First-principles data

Q: What does r2SCAN give for Mg3Pd3Ga2 (Cmcm)?
A: The V/N is 17.0 Å³ per atom.

Q: What does HSE06 give for B$_{Al}$ in Al$_2$In$_2$N$_5$Sc (Imm2) (1 out of 10) (remark: doubtful: the cell isn't fully relaxed)?
A: The ΔE$_{sub}$ is 2.83 eV.

Task: estimate the r2SCAN result for InPd$_3$(0001) (P6$_3$/mmc) (15.9-Å-thick slab) (remark: doubtful).
Answer: N(E) within ~0.2 eV of E$_F$ 0.639 states/eV per atom

Q: What does N12 give for Pd substituting for Au in Ba2AuSn3 (Fmmm) (1 in 4)?
A: The N(E) within ~0.4 eV of E$_F$ is 0.471 states/eV per atom.

Task: estimate the MACE-MPA-0+D3(BJ) (machine-learned potential) result for Ga$_3$InSe$_3$Te (Cm).
Answer: bulk modulus B$_0$ 32 GPa

Task: estimate the HSE06 result for F$_8$Ga$_2$Ti(0 1 0) (C2/m) (3.4-Å-thick slab).
Answer: conduction band minimum below the vacuum level 5.29 eV

Q: What does r2SCAN give for Co$_3$Cr$_2$Ni$_3$ (Fmmm) (remark: doubtful: the cells may be in different spin or electronic states, so their differences needn't come from the stated change)?
A: The bulk modulus B$_0$ is 163 GPa.

Q: What does LDA give for Ir$_2$TaTi (P4/mmm)?
A: The N(E) within ~0.4 eV of E$_F$ is 0.618 states/eV per atom.

Task: estimate the r2SCAN+SOC result for BPt$_2$(0 1 0) (Pnnm) (11.2-Å-thick slab) (remark: doubtful).
Answer: N(E) within ~0.2 eV of E$_F$ 0.440 states/eV per atom

Task: estimate the r2SCAN result for Cu$_{Mn}$ in Cs$_2$MnSnTe$_4$ (P$\bar{1}$) (1 out of 4).
Answer: unit-cell parameter a 6.871 Å, lattice constant b 8.296 Å, lattice parameter c 13.69 Å, average nearest-neighbor distance at the 4-coordinate dopant site 2.638 Å and atomic volume change ΔΩ/Ω$_0$ -0.988 %

Task: estimate the HSE06 result for the (010) surface of Sr2UCu2S5 (C2/m) (5.9 Å film).
Answer: largest single-site spin moment (m$_{max}$) 2.302 μ_B

Task: estimate the vdW-DF-C09 result for Br$_2$Cl$_4$K$_2$Ru (I4/mmm).
Answer: magnetic moment per atom 0.22 μB/atom

Task: estimate the PBEsol result for As$_3$Ga$_5$P$_2$ (Imm2).
Answer: CBM effective mass 0.06 mₑ

Task: estimate the r2SCAN+SOC result for the (100) surface of SrCuGa2Al (I-4m2) (8.4 Å film).
Answer: work function Φ 3.75 eV

Q: What does PBEsol give for InPSr (P4/nmm)?
A: The bulk modulus B$_0$ is 40 GPa.

Q: What does LDA give for NSnTi$_2$(11$\bar{2}$0) (R3m) (4.6-Å-thick slab)?
A: The calculated band gap is 0.00 eV.